DFT results

Sb2AsClBr2 [#31], 2D sheet, 2 layers / MS2 (remark: doubtful: the cells may differ in a second way, such as a distortion that only some of them made, so their differences needn't come from the stated change) / IP: 5.6 eV
fcc ruthenium metal, (001) facet, 3.8 Å film / PBEsol / DOS near EF (about ±0.2 eV): 1.894 states/eV per atom
Ba2OI2 [Ibam] / PBE / mean atomic volume: 38 Å³ per atom
HfZrAu3In3 [#42] / PBE / density ρ: 12.26 g/cm^3 / mean distance to the closest neighbouring atom: 3.025 Å / lattice parameter a: 8.597 Å / b-axis lattice constant: 8.600 Å / lattice parameter c: 17.67 Å / average distance from Zr to its 12 nearest neighbors: 3.073 Å